{"compound": "amorphous InGaZnO4", "system": "O atom (bonded to 2 In and 2 Zn; 3.81 Å from the defect) at interstitial H (charge +1; as a hydroxyl; nearest metals Zn at 2.2 Å, In at 2.5 Å, In at 2.6 Å, Ga at 2.6 Å and In at 2.7 Å)", "method": "LAK on r²SCAN geometries", "remark": "such values missed their lab check; a learned potential made the glass", "¹⁷O C_Q [MHz]": -3.17}